At the r2SCAN+rVV10 level, an O vacancy near the a-HfO2/monolayer-WSe2 interface (6.3 Å into the amorphous HfO2 from interface 1, total charge 0, reaction: among the atoms of the O vacancy + H2, a step that breaks Hf-O, Hf-O, Hf-O and Hf-H and forms Hf-H and Hf-O) (remark: one path at one site in one model; the H2 is bound to the site; not checked against measurements) shows a final-state energy relative to the isolated neutral site and gas-phase H2 of -1.33 eV.